First-principles data

antimonselite (Sb2Se3), substitutional Ag impurity at the Sb site, Wyckoff 4c, CN = 6 (Se), d_avg = 2.95 Å; r2SCAN+rVV10; nearest-neighbour distance dNN of Ag (neighbour: Se), charge +1 2.66 angstrom; off-center distance of the Ag dopant, charge state +1 0.47 angstrom; nearest-neighbour distance dNN of Ag (neighbour: Se), charge 0 2.68 angstrom; off-center distance of the Ag dopant, charge state 0 0.97 angstrom; nearest-neighbour distance dNN of Ag (neighbour: Se), charge -1 2.64 angstrom; off-center distance of the Ag dopant, charge state -1 0.67 angstrom